First-principles data

(0001) surface of β-Si3N4 bearing 6.0 F and 6.0 NH per nm², recoil ejection of H from the surface, kick 50° from the outward normal at a random open azimuth to the H atom, which has 1 H-N bond to the surface and lies 0.45 Å below the highest atom, 1.50 nm² cell at 0 K / r²SCAN / r(H–N) of the bond to the substrate prior to the kick: 1.02 angstrom / initial Bader charge of the H recoil atom: 0.48 e / mean Bader charge ⟨q_N⟩ of its bonding partners before the recoil: -1.99 e